| Crystal | Symmetry | Case | Functional | Computed band gap [eV] |
|---|---|---|---|---|
| SrMg2As2 (10-11) surface | P-3m1 | film thickness 16.9 Å | HISS | 2.3 |
| Ca3SnSe4 (110) surface | P4/mmm | film thickness 14.7 Å | SCAN+rVV10 | 0.9 |
| K2HgCl4 (001) surface | C2/m | film thickness 6.9 Å | HSEsol | 4.4 |
| SrSiAs2 | - | (110) surface slab, around 10 Å in thickness, indices relative to the ordered structure's axes | HSE06 | 1.7 |